DFT results

Formula  Space group  Functional  Result
ZrH2Cl3  P63/mmc  r2SCAN+rVV10  interband ε2 (3 eV) 0.12; interband ε2 (5 eV) 4.1
yttrium rhodium zinc germanide Y₂Rh₄ZnGe₃  P4̄m2  r2SCAN  interband ε2 (0.5 eV) 79; interband ε2 (0.75 eV) 43; interband ε2 (1 eV) 35; interband ε2 (1.25 eV) 25; interband ε2 (1.5 eV) 21; interband ε2 (2 eV) 15